Calculated properties

| formula | symmetry | case | method | remark | substitution energy [eV] |
|---|---|---|---|---|---|
| GaAl3PAs3 | Amm2 | Ge substituting for As (next to 4 Al), 1 in 18 | HSE06 | doubtful: it includes the strain energy of another functional's geometry | 2.59 |